Computed values

ScAl (Pm-3m), Pt on Sc's site by PBEsol on r2SCAN geometries (remark: not checked against measurements; may not be converged with the cell's size) → dissolution energy of Pt with elemental bulk Pt and Sc as reference states -0.65 eV
α-cristobalite SiO2(101) with 4.9 single silanols per nm², band of the O-H stretch of weakly hydrogen-bonded OH bonded to Si (the higher in wavenumber of 2 such; 2 modes per cell) at the reacting site before the step Hf-O-H* + ZrCl4 → Hf-O-ZrCl3* + HCl (earlier: HfCl4 binds at O-H and loses Cl as HCl, then H2O replaces the grafted group's Cl with OH, releasing HCl (three times)), 1.6 nm² cell by r2SCAN+rVV10 → d_avg of the bonds involved in the stretching mode 0.965 Å, longitudinal Cartesian force constant between the bonded atoms 48.7 eV/Å², H···O hydrogen-bond length 2.52 Å
α-Al2O3(0001) surface without adsorbates, band of the rock of CH3 bonded to Si (the 3rd highest in wavenumber of 3 such; one mode per cell) at the reacting site after the step SiMe3(NMe2) → SiMe3* + NMe2*, cell area 1.4 nm² by r2SCAN+rVV10 (remark: such values missed their lab check in r2SCAN+rVV10; other bonds also changed, which the equation doesn't show; the product may have lower forms) → ω_harm 730 cm⁻¹, vibrational wavenumber in the harmonic approximation with hydrogen exchanged for deuterium 545 cm⁻¹
Si30B8O72 glass (a borosilicate with cation ratio B:Si = 4:15), one H2O molecule by r2SCAN+rVV10 (remark: not checked against measurements; the glass is a bond-switching model; in some cells what the saddle joins is unconfirmed, or the barrier is only a lower bound for its path, or a lower path may be missing) → 5-cell median of the bottleneck energy on the easiest permeation path through the glass, relative to the permeant in vacuum 0.12 eV, ZPE-corrected permeation barrier (highest point on the lowest-barrier path through the glass, relative to the free gas, median of 5 cells) 0.25 eV, median diffusion activation energy ED (5 cells, maximum along the most favourable pathway through the glass, measured from the most stable site) 0.95 eV, median ZPE-corrected diffusion barrier over 5 cells, from the most stable site to the highest point of the easiest path through the amorphous network 0.88 eV
elementary step N2* → 2N* on Ir(211) in the presence of 9.1 NH* per nm², surface cell area 1.09 nm² by rev-vdW-DF2 (remark: this method missed its lab check on clean surfaces' barriers; the barrier may be too high, as the path starts above the reactants' lowest state) → reverse activation energy relative to the separately adsorbed products 0.91 eV, ETS relative to the gas-phase reactant 2.15 eV, transition-state energy relative to that on the clean surface, both referenced to the gas phase 1.64 eV
isolated slab with 6 metal-atom layers built from bulk ferroelectric Pca21 HfO2 in the (111) orientation, polar axis c, with 1 × (OH⁻ added on the positive face and H⁺ added on the negative face), doped with 2 N for O and 1 O vacancy per 45 Å² cell, dopants in the outermost cation layer at the polarization's positive face by r2SCAN+rVV10 (remark: not checked against measurements; includes a lasting rearrangement of the host; sensitive to the arrangement of H) → doping-induced change in the vacuum level difference (positive polar surface minus negative polar surface) 0.04 eV
clean rutile SnO2(110), ordered monolayer of the carboxylic acid C13H23F3O2 (R-COOH → RCOO* + H*, R = 12,12,12-trifluorododecyl, H* on a surface anion), packing density 2.33 molecules/nm², 1 per supercell by rev-vdW-DF2 (remark: this kind of calculation missed its lab check; sensitive to the slab's thickness) → d_SAM (top uncoated-surface atom to top adsorbate atom, excl. H) 9.6 Å
amorphous InGaZnO_x (In/Ga/Zn molar ratio 1/4/1), Ga atom (bonded to 5 O; 3.70 Å from the defect) at an O vacancy holding one H (charge -1; as H on metal; the missing O was bonded to 3 Ga; nearest metals Ga at 1.7 Å, Ga at 1.7 Å, Ga at 1.7 Å, Ga at 3.5 Å and Ga at 3.7 Å) by r2SCAN meta-GGA (remark: such values missed their lab check; a learned potential made the glass; metals trap two of the electrons, and in HSE06 such forms are almost never as stable as charge +1) → ⁷¹Ga quadrupole coupling C_Q (eQV_zz/h) -16.3 MHz, EFG asymmetry parameter η 0.77
β-gallia, Mg–Zn defect pair (Mg_Ga–Zn_Ga), charge -1, spin 1/2, on the Ga site with 4 O at a mean 1.84 Å and the Ga site with 6 O at a mean 2.00 Å, about C1 symmetry, nucleus: Ga with 4 O at 1.83 to 1.87 Å, 3.36 Å from the atom with the most spin by DD-PBE0 on HSE06 geometries (remark: the isotropic part lacks core polarization) → ⁶⁹Ga isotropic hyperfine coupling -13.8 MHz, ⁶⁹Ga anisotropic hyperfine parameter b (A∥ = a + 2b) 0.45 MHz
ordered Hf0.5Zr0.5O2 (No. 7), Al–Sr defect pair (Al_Hf–Sr_Hf), polar orthorhombic, layer-by-layer Hf/Zr ordering on (001), defect charge -3 by r2SCAN meta-GGA (remark: such values missed their lab check) → initial-state O 1s core-level binding energy shift relative to the pristine crystal for an atom 4.1 Å from the defect center (higher value of 2 inequivalent site types at that distance) -0.63 eV
amorphous InGaZnO_x (In/Ga/Zn molar ratio 2/1/3), O atom (of a hydroxyl; neighbours Ga at 2.04 Å (which has 5 O), Zn at 2.17 Å (6 O), In at 2.36 Å (5 O); H at 0.972 Å; 0.97 Å from the defect) at interstitial H (charge +1; as a hydroxyl; nearest metals Ga at 2.5 Å, In at 2.5 Å, Ga at 2.8 Å, Zn at 2.9 Å and In at 2.9 Å) by LAK ΔSCF on r2SCAN geometries (remark: a learned potential made the glass; without the cell's charged background, about 0.2 eV higher per unit of positive charge) → EB(O 1s) − ⟨EB(O 1s, defect-free film)⟩ 1.74 eV
an α-In2Se3-type monolayer of Ga2Se2Te (Se-Ga-Se-Ga-Te from the bottom), the polar form is the one with its fourfold metal below, in the reversed form with its fourfold metal above, on the polar form's lattice by PBEsol with spin-orbit coupling (remark: not checked against measurements) → calculated VBM–CBM gap 0.92 eV